Calculated properties

Within r2SCAN+rVV10 with HSE06 band edges, a bilayer with Mo₀.₇₅W₀.₂₅S₂ on top of ZrS₂ (remark: this method failed a lab check: barrier for holes) is found to have a hole barrier from the lower sheet into the upper of -0.785 eV. Within r2SCAN+rVV10, the Ti₃Al(0001) (P6₃/mmc)/WC(101̄0) (P6̄m2) interface, fit 3 is found to have a work of separation of 5.84 J/m², a shortest distance across of 1.97 Å and a contact potential of -1.08 eV.